With DFT-r2SCAN, we obtain for an atomically thin sheet of TaIrTe4 an E_vac − EF of 4.53 eV.
Calculations on an atomically thin sheet of AgF2 with DFT-HSE06 (remark: doubtful: this k-mesh is coarse for a metal) yield an E_vac − EF of 7.58 eV.
Calculations on a sheet of ZrSn2SSe5 (on the lattice of TiSn2SSe5) with rev-vdW-DF2 (remark: doubtful) yield an E_vac − EF of 5.86 eV.
Calculations on an atomically thin sheet of NbSe2 (+3.6% biaxial strain in its plane) with SCAN yield an E_vac − EF of 5.75 eV.